Computed values

Os3O6Br5Cl (Fmm2) / MS-PBEl (remark: doubtful: it includes the strain energy of another functional's geometry) / ΔH_mix relative to OsO2Cl2 (I4/mmm) and OsO2Br2 (I4/mmm): -0.095 meV per atom
Pt7Ti (I4/mmm, no. 139), (100) surface plane, 3.9-Å-thick slab / SG4 (remark: doubtful) / density of states within about 0.2 eV of the Fermi energy: 1.275 states/eV per atom